| formula | system | theory | remark | result |
|---|---|---|---|---|
| SiH2(NHtBu)2 adsorbed on bare In0.5Ga0.5As(110) | coverage 0.51 per nm², intact | RPBE-D3//r2SCAN+rVV10 | the same calculation in r2SCAN+rVV10 missed its lab check; the alloy is an ordered stand-in | adsorbate binding energy Eb (more negative = stronger binding) -0.94 eV |
| RuCp2 adsorbed on bare β-Si3N4(0001) | coverage 0.67 per nm², intact | ωB97M-V//r2SCAN+rVV10 | not checked against measurements; partly dissociated, with a bond stretched by over 18%; the surface is metastable, as it has a lower form | adsorbate binding energy Eb (more negative = stronger binding) -3.13 eV |
| C2H2 adsorbed on Al/Rh-terminated RhAl(110) precovered with 15.8 Al per nm² | 1.01 nm² cell | RPBE//rev-vdW-DF2 | the same calculation in rev-vdW-DF2 missed its lab check on clean surfaces; the surface itself rearranges | adsorption energy ΔE_ads (exothermic negative) -1.09 eV; E_ads − E_ads(clean surface), positive if weaker 0.61 eV |
| ScCp2Cl adsorbed on Al/Sc-terminated Al3Sc(111) precovered with 2.5 (Cp) per nm² | 2.03 nm² cell | optB88-vdW//rev-vdW-DF2 | the same calculation in rev-vdW-DF2 missed its lab check on clean surfaces; an adsorbed state may be short-lived | adsorption energy ΔE_ads (exothermic negative) -1.22 eV; E_ads − E_ads(clean surface), positive if weaker 0.29 eV |